First-principles data

| Compound | Space group | Method | Remark | Formation energy [eV per atom] |
|---|---|---|---|---|
| Hf4C2AsS | P-6m2, no. 187 | DFT (PBEsol) | - | -1.24 |
| Li3MoO3Br3 | R3, no. 146 | WC | doubtful: it includes the strain energy of another functional's geometry | -1.65 |
| Cs2CuF4 | I4/mmm | hybrid DFT (HSE06) | doubtful: it includes the strain energy of another functional's geometry | -2.43 |
| Rh5Ni | Cmmm, no. 65 | AM05 | doubtful: it includes the strain energy of another functional's geometry | 0.05 |